Computed values

Li4Fe3Sb(PO4)4 (P1) / r²SCAN+U / net spin moment (with spin-orbit coupling): 3.00 μB per formula unit
Co3Sn2 intermetallic (Pnma) / DFT (r2SCAN) / net spin moment (with spin-orbit coupling): 4.26 μB per formula unit
Ba8Pd4Pt intermetallic (R-3m) / DFT (r2SCAN) / net spin moment (with spin-orbit coupling): 0.61 μB per formula unit
barium cerium iridium oxide Ba4CeIr3O12 (C2/m) / DFT (r2SCAN) / net spin moment (with spin-orbit coupling): 0.78 μB per formula unit
Th2Au3Ga intermetallic (Pmm2) / DFT (r2SCAN) / net spin moment (with spin-orbit coupling): 0.43 μB per formula unit
calcium bismuth oxide Ca6Bi3O (Cmc21) / r²SCAN+rVV10 / net spin moment (with spin-orbit coupling): 0.66 μB per formula unit
potassium cobalt protactinium oxide K2Co2PaO6 (P1) / r²SCAN+U / net spin moment (with spin-orbit coupling): 0.99 μB per formula unit